Computed values

A neutral O interstitial in Ni6Zn2Ge (P-62m) (27-atom cell, from the pure elements) was studied in r²SCAN, where its defect formation enthalpy ΔHf equals 0.30 eV.

A neutral Ti monovacancy (VTi) in CuRh9Ti2 (P4/mmm, tetragonal) (relative to the pure elements, supercell of 48 atoms) was studied in r²SCAN, where its defect formation enthalpy ΔHf equals 4.77 eV.

Within PBEsol, a neutral Ba monovacancy (VBa) (10-fold site) in Cd2Ba2Sb3 (C2/m, monoclinic) (relative to the pure elements, supercell of 28 atoms) (remark: doubtful: it relaxed to a cell whose proportions differ from the given one's by over 8%) is found to have a defect formation enthalpy ΔHf of 4.05 eV.

Within HSE06, a neutral Ge antisite on the Ir site (GeIr) in IrMgSrGe2 (I-4m2, tetragonal) (relative to the pure elements, supercell of 25 atoms) (remark: doubtful: it includes the strain energy of another functional's geometry) is found to have a defect formation enthalpy ΔHf of 0.19 eV.